First-principles data

When Rh$_8$Ga (I4/mmm, #139) is calculated with DFT-PBEsol, the ΔE$_f$ is -0.1 eV per atom.

When Pb$_2$GeO$_4$ (I4/mmm, #139) is calculated with DFT-HSE06, the ΔE$_f$ is -1.3 eV per atom.

We ran DFT (LDA) on TaNb$_2$WSe$_8$ (P-6m2, #187) (remark: doubtful: it includes the strain energy of another functional's geometry) and found that its ΔE$_f$ is -0.8 eV per atom.

When CsLiHg4Bi2 (P3m1) is calculated with MACE-MPA-0 (machine-learned potential), the ΔE$_f$ is -0.2 eV per atom.

We ran r2SCAN+D3(BJ) on C17H15NO4 (P1) and found that its ΔE$_f$ is -0.2 eV per atom.

We ran r2SCAN-L on Ba$_6$MgAu (I4/mmm, #139) (remark: doubtful: it includes the strain energy of another functional's geometry) and found that its ΔE$_f$ is -0.2 eV per atom.

We ran PET-MAD-S 1.6 (machine-learned potential) on Fr$_3$CuAg$_2$As$_2$ (C2/m, #12) and found that its ΔE$_f$ is -0.3 eV per atom.

We ran DFT-HSE06 on Sr$_5$Ba (P4/mmm, #123) (remark: doubtful: it includes the strain energy of another functional's geometry) and found that its ΔE$_f$ is 0.0 eV per atom.

We ran DFT-r2SCAN on HfZrN2O (I4mm) and found that its ΔE$_f$ is -2.5 eV per atom.

We ran DFT-r2SCAN on Ag$_4$Cd$_4$Bi (I4/mmm, #139) and found that its ΔE$_f$ is 0.0 eV per atom.

We ran rVV10 on C$_{12}$H$_4$N$_2$S$_2$ (P-1, #2) and found that its ΔE$_f$ is 0.1 eV per atom.

When CdGe2ZnO4 (Cmmm) is calculated with DFT (LDA), the ΔE$_f$ is -1.3 eV per atom.

We ran MACE-MPA-0 (machine-learned potential) on Hg3ZnSe3Te (Pm) and found that its ΔE$_f$ is -0.3 eV per atom.

We ran SOGGA on Nb$_3$Zn$_2$ (I4/mmm, #139) and found that its ΔE$_f$ is 0.1 eV per atom.

We ran DFT (LDA) on CaCrH$_6$ (R-3, #148) (remark: doubtful: it relaxed to a cell whose proportions differ from the given one's by over 8%) and found that its ΔE$_f$ is -0.2 eV per atom.

We ran DFT-HSE06 on Au2AsSe (R-3m) and found that its ΔE$_f$ is 0.2 eV per atom.